First-principles data

At the r2SCAN+rVV10 level, orthorhombic NaAuSe (Cmme) (spin-unpolarized) shows an enthalpy of formation of -0.66 eV atom⁻¹.

According to r2SCAN+D4, trigonal (PSCl3)(SCl3)(PCl6) (P3m1) has an enthalpy of formation of -0.51 eV atom⁻¹.

According to r2SCANh, ThO(TeO3) (P21/m) has an enthalpy of formation of -2.54 eV atom⁻¹.

At the r2SCAN meta-GGA level, monoclinic Mg3H(BH4)5 (Cc) shows an enthalpy of formation of -0.24 eV atom⁻¹.

At the r2SCAN meta-GGA level, ScMn2Sn (Fm-3m) shows an enthalpy of formation of -0.17 eV atom⁻¹.

According to r2SCAN meta-GGA, TiVGeC (P63mc) has an enthalpy of formation of -0.71 eV atom⁻¹.

According to r2SCAN meta-GGA, KPO3 (P21/c) has an enthalpy of formation of -2.45 eV atom⁻¹. When KPO3 (monoclinic, P21/c) is measured, the formation enthalpy is -1246 kJ/mol, or -2.583 eV/atom.

According to HSEsol, orthorhombic Mg2BeN2 (Ibam) has an enthalpy of formation of -0.88 eV atom⁻¹.